formula, case, functional, remark, IR band intensity per simulation cell (electric field along the surface normal) [km/mol]
α-cristobalite SiO2(101) with 4.9 single silanols per nm², "band of the O-C stretch of CH3 bonded to O (the lower in wavenumber of 2 such; one mode per cell) at the reacting site after the step O-Hf(OMe)3* + H2O → O-Hf(OH)(OMe)2* + MeOH (earlier: Hf(OMe)4 monomer binds at O-H and loses OMe as MeOH), 1.6 nm² cell", r²SCAN+rVV10, not checked against measurements; the product may have lower forms, 51